Simulation summary

Compound, Symmetry, Case, Theory, Remark, Elastic Debye temperature [K], observed
cubic NiMoWAl, F-43m, -, DFT (PBEsol), -, 348.6, -
TiIr3, I4/mmm, -, DFT (PBEsol), -, 438.5, -
Heusler ZrCu2Al, Fm-3m, -, DFT (PBEsol), -, 373.9, -
rhombohedral germanium carbide (GeC), R-3m, -, DFT (PBEsol), -, 686.7, -
hexagonal GaAuLa, P63/mmc, -, r²SCAN+D3(BJ)-ATM, -, 234.1, -
cubic NiW3, Pm-3m, -, DFT (r2SCAN), -, 299.2, -
tetragonal Al2CuRh, P4/mmm, -, DFT-LDA, -, 460.3, -
orthorhombic Al6WNb, Cmmm, -, DFT (PBEsol), -, 535.9, -
tetragonal Rh2AlSc, P4/mmm, -, PET-OMAD-S (machine-learned potential), -, 426.4, -
wurtzite CdS, P63mc, -, DFT (PBEsol), -, 217.9, "Debye temperature = 215 K (wurtzite, calorimetric, low-temperature limit)"
orthorhombic GaInNAs, Pmm2, -, MACE-MPA-0 (machine-learned potential), doubtful: it relaxed to a cell whose proportions differ from the given one's by over 8%, 239.5, -
AlBN2, Cm, -, rev-vdW-DF2, -, 898.9, -
cubic Rb4Br3F, Pm-3m, -, DFT (PBEsol), -, 150.8, -
wurtzite indium nitride, -, ε_biax = -0.8% in the (0001) plane, DFT (PBEsol), -, 372.2, "unstrained InN (P63mc): Debye temperature = 660 K (calorimetric, fit over narrow temperature range, heat capacity Debye fit)"
trigonal ordered Ge0.25Si0.75, P3m1, -, DFT (PBEsol), -, 517.7, -
tetragonal PdSiGe, I-4m2, -, DFT (PBEsol), -, 163.5, -
TaNbC2, P4/mmm, -, DFT (PBEsol), -, 687.1, -
Hf3TiB8, P6/mmm, -, PET-OMAD-S (machine-learned potential), -, 720.6, -
hexagonal hafnium diboride, -, -, DFT (PBEsol), -, 726.6, "Debye temperature = 499 K (calorimetric, low temperature, acoustic modes only convention, low-temperature heat capacity)"
cubic ordered AgBr0.75Cl0.25, Pm-3m, -, GFN1-xTB (tight binding), -, 147.2, -
orthorhombic CaCl2, Pnnm, -, DFT (PBEsol), -, 256.0, -
trigonal WTaGe, P3m1, -, DFT (r2SCAN), -, 281.7, -
trigonal Hf2CP, P-3m1, -, DFT (r2SCAN), -, 377.1, -
trigonal AlGaScN3, P3m1, -, DFT (r2SCAN), -, 826.5, -